DFT results

compound & symmetry & system & functional & remark & result \\
\hline
MoSTe & P-3m1 & neutral vacancy on the S sublattice, -0.8% biaxial epitaxial strain on (0001) (ordered-phase indexing), 24-atom simulation cell & B3LYP & - & calculated E$_{LUMO}$ − E$_{HOMO}$ 0.000 eV \\
TiSn$_{3}$S$_{7}$Se & P3m1 & In dopant on a Sn site (site 3 of 3), 1 out of 9 & optB88-vdW & - & calculated E$_{LUMO}$ − E$_{HOMO}$ 0.000 eV \\
B$_{2}$NP & P3m1 & Ge dopant on a P site, 25% Ge-doped & mBJ & - & calculated E$_{LUMO}$ − E$_{HOMO}$ 0.000 eV \\
SnCSi$_{14}$ & P-42m & neutral vacancy on the Si sublattice (site 2 of 5), 32-atom supercell & LDA & - & calculated E$_{LUMO}$ − E$_{HOMO}$ 0.000 eV \\
AlB$_{2}$P$_{3}$ & P3m1 & Pb dopant on an Al site, 1 out of 4 & PBE0 & doubtful: the step to a band edge, which was taken from another method's bands, may not hold here & calculated E$_{LUMO}$ − E$_{HOMO}$ 0.000 eV \\
La$_{4}$BiSb$_{3}$ & Pm-3m & - & rSCAN & - & calculated E$_{LUMO}$ − E$_{HOMO}$ 0.000 eV \\
tetragonal Cu1 O6 Pb2 Te1 & #87 & P_O (1-fold site), 1 in every 30 substituted & HSE06 & - & calculated E$_{LUMO}$ − E$_{HOMO}$ 0.951 eV; total spin moment per cell 6 μB; largest on-site spin moment 0.757 μB \\
InGaAl2Sb4 & P3m1 & - & GGA-PBEsol & - & calculated E$_{LUMO}$ − E$_{HOMO}$ 0.000 eV \\
zinc-blende Si$_{0.5}$Ge$_{0.5}$ & - & neutral vacancy on the Ge sublattice, 32-atom supercell & TPSS & doubtful: the moment doesn't fit the electron count, so bands are partly filled on this k-mesh & calculated E$_{LUMO}$ − E$_{HOMO}$ 0.000 eV \\
WMoSTe3 & P3m1 & neutral S-on-W antisite, 24-atom cell & r2SCAN+rVV10 & - & calculated E$_{LUMO}$ − E$_{HOMO}$ 0.000 eV \\
zinc-blende GaSb & F-43m & neutral Ga antisite on the Sb site, 32-atom supercell & r²SCAN & - & calculated E$_{LUMO}$ − E$_{HOMO}$ 0.000 eV \\
ordered Ge$_{0.25}$Si$_{0.75}$ & R3m & As dopant on a Ge site, 25% As doping, in-plane biaxial strain of +4.5%, (0001) orientation (pseudocubic {111}) & GFN1-xTB (tight binding) & - & calculated E$_{LUMO}$ − E$_{HOMO}$ 0.000 eV \\
Y4SeSTe4 & Imm2 & neutral Y vacancy (next to 1 S and 2 Se), 30-atom cell & LDA & - & calculated E$_{LUMO}$ − E$_{HOMO}$ 0.000 eV \\
ordered GaP$_{0.5}$As$_{0.25}$Sb$_{0.25}$ & R3m & Se dopant on an As site, 1 out of 4 & GGA-PBEsol & - & calculated E$_{LUMO}$ − E$_{HOMO}$ 0.000 eV \\
ordered Ge$_{0.75}$Si$_{0.25}$ & C2/m & neutral Ge self-interstitial, biaxial ε$_{∥}$ = +1% on (11-20), 32 atoms/cell & GFN1-xTB (tight binding) & - & calculated E$_{LUMO}$ − E$_{HOMO}$ 0.000 eV \\
ordered In$_{0.5}$Al$_{0.5}$Sb & R3m & S dopant on a Sb site (next to 3 Al and 1 In), 1 out of 14 & PBE+D3 & - & calculated E$_{LUMO}$ − E$_{HOMO}$ 0.000 eV \\